Simulation summary

crystal & space group & case & method & result \\
\hline
Sr$_{2}$CaO$_{3}$ & P-3m1, trigonal & (0001)-plane biaxial strain: -0.5% & rigid-ion Morse (force field) & strain energy per atom 0.315 meV per atom; average in-plane stress (tensile positive) -0.659 GPa \\
WZ GaAs & - & +2.25% shear deformation between [0001] and [11-20] & DFT (LDA) & strain energy per atom 1.241 meV per atom; σ$_{shear}$ 0.793 GPa \\